DFT results

Nb₂W₆Mo₃(100) surface (space group C2/m), 14.2 Å slab
functional: BEEF-vdW
density of states within about 0.2 eV of the Fermi level: 0.663 states/eV per atom